Simulation summary

With r2SCAN, we obtain for Sc2Bi (I4/mmm) an occupation n_3d per Sc atom of 1.9, a band center ε_3d − EF of occupied Sc states of -1.47 eV, an occupation n_6s per Bi atom of 1.6, a band center ε_6s − EF of occupied Bi states of -11.69 eV, an occupation n_6p per Bi atom of 4.0 and a band center ε_6p − EF of occupied Bi states of -3.30 eV. Calculations on Nb7P4 (#12) with r2SCAN yield a C46 of 13.7 GPa. Calculations on Ca(SCN)2·2H2O (Pnma) with r²SCAN+rVV10 yield a mass per unit volume of 1.81 g/cm3. Calculations on ZnY2Te (#166) with r²SCAN+rVV10 yield a tellurium electric field gradient (Vzz) of 4.06 ×10²¹ V/m² and a quadrupole asymmetry parameter for tellurium of 0.00. With r2SCAN, we obtain for Mn3VP4 (#6) a maximum sphere-projected spin moment of 2.73 μ_B. With r²SCAN+rVV10, we obtain for HBr phase III (Cmc21) an average Bader charge of H of 0.20 e and an average Bader charge of Br of -0.20 e. With r2SCAN, we obtain for VCdO3Cl (#62) a r²SCAN energy gap without spin-orbit interaction of 2.95 eV. Calculations on Au2AgY4 (#166) with r2SCAN yield a bulk resistivity times mean free path along the axis where the product is largest of 27.2 ×10⁻¹⁶ Ω m².